Simulation summary

Calculations on one Cl-for-Sc substitution 4.8 Å deep in ScSi(010) with Sc termination (axes c < a < b, Cl relaxes off the site) with r2SCAN+rVV10 on rescaled rev-vdW-DF2 geometries (remark: the same calculation in rev-vdW-DF2 missed its lab check on pure metals; metastable, as a structure with a displaced host atom lies over 1 eV lower) yield a reaction energy for substituting Cl for Sc, consuming HCl(g) and yielding ½ H2(g) and Sc(s) of 3.83 eV.
Calculations on Ru in place of one Ti atom 3.8 Å below the Si/Ti-terminated Ti5Si3(0001) surface with RPBE on rescaled rev-vdW-DF2 geometries (remark: the same calculation in rev-vdW-DF2 missed its lab check on pure metals) yield a reaction energy ΔE for host + Ru(s) → Ru-substituted host + Ti(s) of -0.16 eV.
With rev-vdW-DF2, we obtain for one S-for-Si substitution 5.1 Å deep in PtSi(011) with Si termination (axis convention b < a < c) (remark: this method missed its lab check on pure metals) a S_Si defect formation energy with chemical potentials from gas-phase H2S minus H2 for S and the elemental solid for Si of 1.76 eV.
With RPBE on rescaled rev-vdW-DF2 geometries, we obtain for H-doped Cu(111) (one substitutional dopant, site 2.1 Å below the surface) (H sits at the side of the vacancy, whose formation is included) (remark: the same calculation in rev-vdW-DF2 missed its lab check on pure metals; metastable, as the impurity lies lower away from the site) a substitution energy (H taken from gaseous ½ H2, Cu returned to solid Cu) of 1.20 eV and a segregation energy E_seg with respect to the same type of site at a depth of 4.1 Å (negative if this site is favoured) of -0.09 eV.
Calculations on Ir substituting for one Ni atom at a depth of 4.2 Å in Al/Ni-terminated NiAl(110) with r2SCAN+rVV10 on rescaled rev-vdW-DF2 geometries (remark: the same calculation in rev-vdW-DF2 missed its lab check on pure metals) yield an E_f(Ir_Ni) vs. solid Ir and FM bulk Ni of -0.54 eV.
Calculations on Si-terminated TaSi2(10-12) with one Ta atom 1.2 Å below the surface replaced by Ga (Ga moves off-site on relaxation) with RPBE on rescaled rev-vdW-DF2 geometries (remark: the same calculation in rev-vdW-DF2 missed its lab check on pure metals) yield a substitution energy of Ga for Ta (Ga referenced to gas-phase GaH3 minus 3/2 H2, Ta to solid Ta) of 0.55 eV and a segregation energy E_seg with respect to the same type of site at a depth of 4.2 Å (negative if this site is favoured) of -2.14 eV.
With r2SCAN+rVV10 on rescaled rev-vdW-DF2 geometries, we obtain for Cu in place of one Rh atom 4.0 Å below the Rh(110) surface (remark: the same calculation in rev-vdW-DF2 missed its lab check on pure metals) a reaction energy ΔE for host + Cu(s) → Cu-substituted host + Rh(s) of 0.26 eV and a segregation energy E_seg with respect to the same type of site at a depth of 5.2 Å (negative if this site is favoured) of 0.00 eV.
Calculations on Zn-substituted W(110) (one host atom replaced in the top layer) with r2SCAN+rVV10 on rescaled rev-vdW-DF2 geometries (remark: the same calculation in rev-vdW-DF2 missed its lab check on pure metals) yield a reaction energy ΔE for host + Zn(s) → Zn-substituted host + W(s) of -0.14 eV and a segregation energy E_seg with respect to the same type of site at a depth of 4.4 Å (negative if this site is favoured) of -1.33 eV.
Calculations on N in place of one Mo atom 3.1 Å below the Si-terminated tetragonal MoSi2(112) surface (N relaxes off the site) with RPBE on rescaled rev-vdW-DF2 geometries (remark: the same calculation in rev-vdW-DF2 missed its lab check on pure metals) yield a substitution energy of N for Mo (N referenced to gas-phase NH3 minus 3/2 H2, Mo to solid Mo) of 4.16 eV and a segregation energy E_seg with respect to the same type of site at a depth of 5.0 Å (negative if this site is favoured) of -1.16 eV.
With rev-vdW-DF2, we obtain for Sb substituting for one Al atom at a depth of 2.2 Å in Al/Ir-terminated IrAl(110) (remark: this method missed its lab check on pure metals) a substitution energy of Sb for Al (Sb referenced to gas-phase SbH3 minus 3/2 H2, Al to solid Al) of 1.56 eV and a segregation energy E_seg with respect to the same type of site at a depth of 4.4 Å (negative if this site is favoured) of -0.76 eV.
Calculations on Sn substituting for one Co atom at a depth of 3.8 Å in Co/Si-terminated CoSi2(110) with r2SCAN+rVV10 on rescaled rev-vdW-DF2 geometries (remark: the same calculation in rev-vdW-DF2 missed its lab check on pure metals) yield a substitution energy (Sn taken from solid α-Sn, Co returned to ferromagnetic solid Co) of 3.88 eV.
With RPBE on rescaled rev-vdW-DF2 geometries, we obtain for Si in place of one Ti atom 4.7 Å below the Si-terminated C54-TiSi2(111) surface (crystal axes a, b, c in order of increasing length) (remark: the same calculation in rev-vdW-DF2 missed its lab check on pure metals; the clean surface is partly reconstructed) a reaction energy ΔE for host + Si(s) → Si-substituted host + Ti(s) of 3.95 eV.